Calculated properties

[optB88-vdW//r²SCAN+rVV10] amorphous Al2O3 surface bearing 7.2 OH groups per nm², reaction O-H* + SiHCl3 → O-SiHCl2* + HCl, surface cell area 1.11 nm² (remark: not checked against measurements; one patch of a glass that a learned potential made; other bonds change too; the slab has a lower form): reaction energy before product desorption, relative to the separated reactants = -1.48 eV
[HSE06-D3(BJ)//r²SCAN+rVV10] native oxide of molybdenum, modeled as amorphous MoO3 with 4.1 OH per nm², reaction O-H* + Mo(MeCp)(CO)2(NO) → O-Mo(CO)2(NO)* + MeCpH (Mo(MeCp)(CO)2(NO) = dicarbonyl(methylcyclopentadienyl)(nitrosyl)molybdenum), surface cell area 1.46 nm² (remark: not checked against measurements; a structure isn't fully relaxed; one patch of a glass that a learned potential made): net reaction energy with reactants and products at infinite separation = 0.00 eV, product desorption energy = 0.98 eV
[optB88-vdW//r²SCAN+rVV10] wz-CoO(0001) with 5.7 bridging OH nm⁻², as a model of the native oxide on cobalt, reaction RuCpEt(CO)2 → Ru(C5H5)(CO)2* + Et* (RuCpEt(CO)2 = dicarbonyl(cyclopentadienyl)(ethyl)ruthenium), surface cell area 1.40 nm² (remark: not checked against measurements; this method nearly closes the oxide's gap): reaction energy before product desorption, relative to the separated reactants = -0.12 eV
[optB88-vdW//r²SCAN+rVV10] clean copper (111) surface, reaction RuO4 → RuO3* + O* at a full inhibitor layer of butyltrihydroxysilane (bound by Si(nBu)(OH)3 → SiC4H11O3* + ½ H2; 5.4 per nm²), less one molecule per cell,, surface cell area 1.48 nm² (remark: not checked against measurements; the inhibitors move aside, over an unknown barrier; the reference layer relaxed to a lower form): reaction energy before product desorption, relative to the separated reactants = -1.11 eV
[optB88-vdW//r²SCAN+rVV10] amorphous Si3N4 with 4.3 NH2 and 4.3 NH per nm², carrying the product of CoCp(CO)2 → Co(C5H5)(CO)* + CO, reaction Co(C5H5)(CO)* + H2 → Co(C5H5)(CO)(H2) (which leaves the surface, with the co-reactant's H-H bond parted), surface cell area 1.16 nm² (remark: not checked against measurements; a structure isn't fully relaxed; its edge-sharing tetrahedra may be unusually reactive; one patch of a glass that a learned potential made; the precursor's own reaction is doubtful; the slab has a lower form): reaction energy before product desorption, relative to the separated reactants = -0.09 eV, net reaction energy with reactants and products at infinite separation = 0.54 eV, product desorption energy = 0.63 eV
[r²SCAN+rVV10] hydroxylated m-HfO2(-111) (2.3 terminal OH/nm², 2.3 bridging OH/nm²), reaction O-H* + HfCp(NMe2)3 → O-Hf(NMe2)3* + CpH (HfCp(NMe2)3 = (cyclopentadienyl)tris(dimethylamido)hafnium), surface cell area 1.31 nm² (remark: not checked against measurements; the gaseous product is hardly bound there): reaction energy before product desorption, relative to the separated reactants = -1.58 eV
[HSE06-D3(BJ)//r²SCAN+rVV10] amorphous SiO2 surface bearing 4.1 OH groups per nm², reaction C8H18O3P* + H2O → OctPO3H2 + OH* at a full inhibitor layer of octylphosphonic acid (bound by OctPO3H2 + OH* → PC8H18O3* + H2O; 4.1 per nm²), surface cell area 1.45 nm² (remark: r2SCAN+rVV10 missed its lab check on layers' densities and losses; one patch of a glass that a learned potential made; the reference surface relaxed to a lower form; the slab has a lower form): reaction energy before product desorption, relative to the separated reactants = -0.26 eV, net reaction energy with reactants and products at infinite separation = 1.17 eV, product desorption energy = 1.43 eV
[r²SCAN+rVV10] clean (100) surface of Si0.5Ge0.5 with p(2×2) ordering of buckled dimers, reaction Si3H8 → Si2H5* + SiH3*, surface cell area 1.22 nm² (remark: not checked against measurements; one random arrangement of the alloy): reaction energy before product desorption, relative to the separated reactants = -2.49 eV
[RPBE//r²SCAN+rVV10] native-oxide model for ruthenium consisting of a disordered RuO2 layer on Ru(0001) with 3.8 OH per square nanometre, reaction O-H* + Ti(NMe2)4 → O-Ti(NMe2)3* + HNMe2 (Ti(NMe2)4 = tetrakis(dimethylamido)titanium), surface cell area 1.57 nm² (remark: not checked against measurements; its electronic state is in doubt; one patch of a glass that a learned potential made): reaction energy before product desorption, relative to the separated reactants = -0.13 eV, net reaction energy with reactants and products at infinite separation = -0.46 eV, product desorption energy = -0.33 eV
[optB88-vdW//r²SCAN+rVV10] hydroxylated monoclinic ZrO2(-111), with 4.5 bridging OH per nm², carrying the product of O-H* + MoCp2H2 → O-MoH2(C5H5)* + CpH, reaction MoH2(C5H5)* + H2 → MoH3(C5H5)* + H* (with that H on an atom that held the fragment), surface cell area 1.33 nm² (remark: not checked against measurements): reaction energy before product desorption, relative to the separated reactants = -0.40 eV
[r²SCAN+rVV10] clean ruthenium (0001) surface, reaction [C4H7O]* + HfCp2Me2 → Me* + [C4H7O]Hf(C5H5)2Me* (HfCp2Me2 = bis(cyclopentadienyl)dimethylhafnium) at a full inhibitor layer of butanal (bound by butanal → C4H7O* + ½ H2; 3.8 per nm²), less one molecule per cell,, surface cell area 1.57 nm² (remark: not checked against measurements): reaction energy before product desorption, relative to the separated reactants = -1.77 eV
[optB88-vdW//r²SCAN+rVV10] bare W(110), reaction [C3H4F3S]* + HfCl4 → Cl* + [C3H4F3S]HfCl3 at a full inhibitor layer of CF3C2H4SH (bound by CF3C2H4SH → C3H4SF3* + ½ H2; 6.1 per nm²), less one molecule per cell,, 1.48 nm² cell (remark: not checked against measurements; the reference layer relaxed to a lower form): reaction energy before product desorption, relative to the separated reactants = 0.45 eV, net reaction energy with reactants and products at infinite separation = 1.27 eV